First-principles data

[transition-state theory on rev-vdW-DF2//r2SCAN+rVV10] clean Ru(0001), reaction Ru(EtCp)(NC4H4) → Ru(EtCp)* + NC4H4* (Ru(EtCp)(NC4H4) = (ethylcyclopentadienyl)(pyrrolyl)ruthenium) at a full inhibitor layer of acetylacetone (enol) (bound by Hacac → C5H7O2* + ½ H2; 2.5 per nm²), less one molecule per cell,, 1.57 nm² surface unit cell, gas-phase pressure of 10 Pa (remark: not checked against measurements; the inhibitors move aside, over an unknown barrier; with estimated vibrations): Arrhenius activation energy of the reaction from the adsorbed state (250 °C) = 0.40 eV, log10 of the rate constant of the reaction from the adsorbed state in s⁻¹ (250 °C) = 9.2, log10 of the reverse rate constant in s⁻¹ (250 °C) = 7.8, log10 of the forward rate per site in s⁻¹, ignoring the reverse reaction (250 °C) = 4.2
[transition-state theory on r2SCAN+rVV10] clean Mo(110), reaction C6H6N* + H2 → aniline + H* at a full inhibitor layer of aniline (bound by aniline → C6H6N* + ½ H2; 2.6 per nm²), 1.54 nm² surface unit cell, gas-phase pressure of 10 Pa (remark: this method missed its lab check on layers' densities and losses; a higher saddle may lie on the way): Arrhenius activation energy of the reaction from the adsorbed state (250 °C) = 1.12 eV, log10 of the prefactor of the reaction from the adsorbed state in s⁻¹ (250 °C) = 9.6, log10 of the rate constant of the reaction from the adsorbed state in s⁻¹ (250 °C) = -1.2, log10 of the reverse rate constant in s⁻¹ (250 °C) = 1.4, log10 of the reaction probability per collision (250 °C) = -21.4
[transition-state theory on ωB97M-V//r2SCAN+rVV10] SiOCH modeled as methylated amorphous SiO2 with 2.8 Si-CH3 and 1.4 OH groups per nm², following O-H* + MoF6 → O-MoF5* + HF, reaction MoF5* + H2 → MoHF4* + HF, 1.45 nm² surface unit cell, gas-phase pressure of 10 Pa (remark: not checked against measurements; one patch of a glass that a learned potential made; the slab may have a lower form): Arrhenius activation energy of the reaction from the adsorbed state (250 °C) = 1.66 eV, log10 of the rate constant of the reaction from the adsorbed state in s⁻¹ (250 °C) = -6.4, log10 of the reverse rate constant in s⁻¹ (250 °C) = 3.4, Arrhenius activation energy of desorption of the gaseous product (250 °C) = 0.43 eV, log10 of the rate constant of desorption of the gaseous product in s⁻¹ (250 °C) = 11.7, log10 of the reaction probability per collision (250 °C) = -18.6
[transition-state theory on r2SCAN+rVV10] OH-terminated amorphous HfO2 (6.7 OH nm⁻²), reaction O-H* + Ru(EtCp)2 → O-Ru(EtCp)* + EtCpH (Ru(EtCp)2 = bis(ethylcyclopentadienyl)ruthenium) at a full inhibitor layer of acetylacetone (enol) (bound by Hacac + OH* → C5H7O2* + H2O; 3.3 per nm²), 1.19 nm² surface unit cell, gas-phase pressure of 10 Pa (remark: not checked against measurements; a higher saddle may lie on the way; a surface atom is drawn up, over an unknown barrier; an unconfirmed saddle; crowded by its periodic images; one patch of a glass that a learned potential made; with estimated vibrations): Arrhenius activation energy of the reaction from the adsorbed state (250 °C) = 4.45 eV, log10 of the prefactor of the reaction from the adsorbed state in s⁻¹ (250 °C) = 12.5, log10 of the rate constant of the reaction from the adsorbed state in s⁻¹ (250 °C) = -30.4
[transition-state theory on rev-vdW-DF2//r2SCAN+rVV10] clean W(110), reaction Mo(C6H6)2 → C12H11Mo* + H* (by C-H scission) at a full inhibitor layer of (dimethylamino)trimethylsilane (bound by SiMe3(NMe2) → SiC5H14N* + ½ H2; 2.0 per nm²), less one molecule per cell,, 1.48 nm² surface unit cell, gas-phase pressure of 10 Pa (remark: not checked against measurements; with estimated vibrations): Arrhenius activation energy of the reaction from the adsorbed state (250 °C) = 0.10 eV, log10 of the rate constant of the reaction from the adsorbed state in s⁻¹ (250 °C) = 12.1, log10 of the reverse rate constant in s⁻¹ (250 °C) = 8.4
[transition-state theory on rev-vdW-DF2//r2SCAN+rVV10] amorphous Al2O3 with 7.2 OH per nm², reaction O-H* + MoO2Br2 → O-MoO2Br* + HBr at a full inhibitor layer of bis(dimethylamino)dimethylsilane (bound by SiMe2(NMe2)2 + H* → SiC4H12N* + C2H7N; 1.8 per nm²), less one molecule per cell,, 1.11 nm² cell, gas at 10 Pa (remark: not checked against measurements; one patch of a glass that a learned potential made; the slab has a lower form; with estimated vibrations): Arrhenius activation energy of the reaction from the adsorbed state (400 °C) = 0.64 eV, log10 of the rate constant of the reaction from the adsorbed state in s⁻¹ (400 °C) = 8.4, log10 of the reverse rate constant in s⁻¹ (400 °C) = 9.0, Arrhenius activation energy of desorption of the gaseous product (400 °C) = 0.24 eV, log10 of the rate constant of desorption of the gaseous product in s⁻¹ (400 °C) = 13.0, log10 of the reaction probability per collision (400 °C) = -1.2
[transition-state theory on optB88-vdW//r2SCAN+rVV10] a-Si3N4 slab terminated by NH2 (4.3 nm⁻²) and NH (4.3 nm⁻²), reaction N-H* + Ru(EtCp)2 → N-Ru(EtCp)* + EtCpH (Ru(EtCp)2 = bis(ethylcyclopentadienyl)ruthenium) at a full inhibitor layer of HCOOH (bound by HCOOH + NH2* → CHO2* + NH3; 4.3 per nm²), less one molecule per cell,, 1.16 nm² surface unit cell, gas-phase pressure of 10 Pa (remark: not checked against measurements; an unconfirmed saddle; crowded by its periodic images; its edge-sharing tetrahedra may be unusually reactive; one patch of a glass that a learned potential made; the slab has a lower form; with estimated vibrations): Arrhenius activation energy of the reaction from the adsorbed state (250 °C) = 2.76 eV, log10 of the rate constant of the reaction from the adsorbed state in s⁻¹ (250 °C) = -13.6
[transition-state theory on rev-vdW-DF2//r2SCAN+rVV10] clean Cu(111), reaction [C4H9S]* + Hf(MeCp)2Me(OMe) → Me* + [C4H9S]Hf(MeCp)2(OMe)* (Hf(MeCp)2Me(OMe) = methoxo(methyl)bis(methylcyclopentadienyl)hafnium) at a full inhibitor layer of butanethiol (bound by BuSH → C4H9S* + ½ H2; 6.1 per nm²), 1.48 nm² surface unit cell, gas-phase pressure of 10 Pa (remark: not checked against measurements; a higher saddle may lie on the way; an inhibitor lifts off the surface, over an unknown barrier; from a constrained structure, not a true saddle; includes a rearrangement of the surface; the top may be a constrained point on the way into the layer; with estimated vibrations): Arrhenius activation energy of the reaction from the adsorbed state (250 °C) = 2.19 eV, log10 of the rate constant of the reaction from the adsorbed state in s⁻¹ (250 °C) = -9.6, log10 of the forward rate per site in s⁻¹, ignoring the reverse reaction (250 °C) = -20.5
[transition-state theory on optB88-vdW//r2SCAN+rVV10] bare C54-phase TiSi2(001), reaction Hf(NMe2)4 → C8H23HfN4* + H* (by C-H scission; Hf(NMe2)4 = tetrakis(dimethylamido)hafnium) at a full inhibitor layer of acetic acid (bound by AcOH → C2H3O2* + H*; 3.2 per nm²), less one molecule per cell,, 1.57 nm² surface unit cell, gas-phase pressure of 10 Pa (remark: not checked against measurements; the slab has a lower form; with estimated vibrations): Arrhenius activation energy of the reaction from the adsorbed state (250 °C) = 1.18 eV, log10 of the rate constant of the reaction from the adsorbed state in s⁻¹ (250 °C) = 1.7, log10 of the reverse rate constant in s⁻¹ (250 °C) = 9.8, log10 of the reaction probability per collision (250 °C) = -5.8
[transition-state theory on r2SCAN+rVV10] pristine TiN(100), reaction triazole → C2H2N3* + H* (by N-H scission, with the H going to the surface's N; triazole = 1,2,4-triazole), 1.16 nm² surface unit cell, gas-phase pressure of 10 Pa (remark: this method missed its lab check on sticking probabilities): Arrhenius activation energy of the reaction from the adsorbed state (250 °C) = 0.13 eV, log10 of the prefactor of the reaction from the adsorbed state in s⁻¹ (250 °C) = 12.9, log10 of the rate constant of the reaction from the adsorbed state in s⁻¹ (250 °C) = 11.6, log10 of the reverse rate constant in s⁻¹ (250 °C) = 9.4, log10 of the forward rate per site in s⁻¹, ignoring the reverse reaction (250 °C) = 4.4
[transition-state theory on optB88-vdW//r2SCAN+rVV10] OH-terminated amorphous TiO2 (4.1 OH nm⁻²), reaction O-H* + Ru(EtCp)2 → O-Ru(EtCp)* + EtCpH (Ru(EtCp)2 = bis(ethylcyclopentadienyl)ruthenium) at a full inhibitor layer of acetylacetone (enol) (bound by Hacac + OH* → C5H7O2* + H2O; 2.0 per nm²), 1.46 nm² surface unit cell, gas-phase pressure of 10 Pa (remark: not checked against measurements; from a constrained structure, not a true saddle; one patch of a glass that a learned potential made; with estimated vibrations): Arrhenius activation energy of the reaction from the adsorbed state (250 °C) = 2.82 eV, log10 of the rate constant of the reaction from the adsorbed state in s⁻¹ (250 °C) = -14.4, log10 of the reverse rate constant in s⁻¹ (250 °C) = 3.0, log10 of the reaction probability per collision (250 °C) = -20.0
[transition-state theory on r2SCAN+rVV10] amorphous Ta2O5 with 4.7 OH per nm², carrying the product of O-H* + Ru(tmm)(CO)3 → O-Ru(CO)3(tmm·H)*, reaction Ru(CO)3(tmm·H)* + H2 → RuH(CO)3(tmm·H)* + H* (with that H on an atom that held the fragment, and then RuC7H8O3 leaves to the gas), 1.27 nm² cell, gas at 10 Pa (remark: not checked against measurements; one patch of a glass that a learned potential made; the slab has a lower form): Arrhenius activation energy of the reaction from the adsorbed state (250 °C) = 1.11 eV, log10 of the prefactor of the reaction from the adsorbed state in s⁻¹ (250 °C) = 11.3, log10 of the rate constant of the reaction from the adsorbed state in s⁻¹ (250 °C) = 0.6, log10 of the reverse rate constant in s⁻¹ (250 °C) = -0.7, Arrhenius activation energy of desorption of the gaseous product (250 °C) = 0.99 eV, log10 of the prefactor of desorption of the gaseous product in s⁻¹ (250 °C) = 19.2
[transition-state theory on optB88-vdW//r2SCAN+rVV10] Cu2O(100) with bridging OH at an areal density of 5.6/nm², standing in for copper's native oxide, reaction HfCl4 → HfCl3* + Cl* at a full inhibitor layer of aniline (bound by aniline + OH* → C6H6N* + H2O; 4.2 per nm²), less one molecule per cell,, 1.43 nm² surface unit cell, gas-phase pressure of 10 Pa (remark: not checked against measurements; a lower path may exist; from a constrained structure, not a true saddle; the top may be a constrained point on the way into the layer; with estimated vibrations): Arrhenius activation energy of the reaction from the adsorbed state (250 °C) = 0.66 eV, log10 of the rate constant of the reaction from the adsorbed state in s⁻¹ (250 °C) = 7.1, log10 of the reverse rate constant in s⁻¹ (250 °C) = 1.6, log10 of the forward rate per site in s⁻¹, ignoring the reverse reaction (250 °C) = 4.1